Simulation summary

With PBE, we obtain for a sheet of GaHO2 (on the lattice of AuHO2) a thickness between the outermost atoms of 0.833 Å and a ⟨d⟩ from the Ga site to its 4 NNs of 1.961 Å.
Calculations on RhAgCu [P3m1] with PET-OMat-S (machine-learned potential) yield a frequency of the lowest Γ-point optical mode (negative values denote imaginary frequencies) of 73.72 1/cm.
Calculations on NbAl5 [R-3c] with PET-OMat-S (machine-learned potential) yield a G_Hill of 70.58 GPa, a VRH Young's modulus of 173.0 GPa, an elastic constant C11 of 170.6 GPa, an elastic constant C12 of 44.81 GPa, an elastic constant C13 of 77.94 GPa and an elastic constant C33 of 223.2 GPa.
With MACE-MPA-0 (machine-learned potential), we obtain for La4MnFe3Si4 [P-4m2] an elastic constant C44 of 15.29 GPa, a Poisson's ratio (Voigt–Reuss–Hill average) of 0.264, a longitudinal sound speed in the polycrystalline material of 3.722 km/s, a polycrystalline transverse sound velocity of 2.108 km/s and a θD from elastic constants of 257.9 K.
Calculations on ZrIr2 [Fd-3m] with PBE (remark: doubtful: it includes the strain energy of another functional's geometry) yield a formation energy from the elements of -0.66 eV/atom.
With PBE+U, we obtain for Li4In3FeO8 [C2/m] a net magnetic moment μ of 0.31 Bohr magnetons per atom.
Calculations on theta-Al2O3 (+1% strain applied along the [001] axis) with rigid-ion Morse (force field) yield an E(ε) − E(0) of 0.512 meV per atom and a σ_uniaxial (tensile > 0) of 1.888 GPa.
With r2SCAN, we obtain for Ti3AlC2 [P6_3/mmc] (+1.5% strain applied along the [0001] axis) a calculated bandgap of 0.00 eV. Experimentally, unstrained Ti3AlC2 (MAX phase, P63/mmc) has a band gap of 0 eV (a metal, no gap).
With PET-OMAD-S (machine-learned potential), we obtain for Hf2Zr3N5 [R-3m] (-1.2% strain applied along the [1-100] axis) a volume of 11.6 Å3/atom.
Calculations on AuAlNI [R3m] with r²SCAN+D3(BJ) yield a DOS near EF (about ±0.2 eV) of 0.284 states/eV per atom and an average band velocity magnitude at EF of 7.301 10⁵ m/s.
Calculations on CdSiNSb [P3m1] with PBE yield a volume of 21.8 Å3/atom.
Calculations on NiAuCuAl [F-43m] with r²SCAN+rVV10 yield a calculated bandgap of 0.00 eV.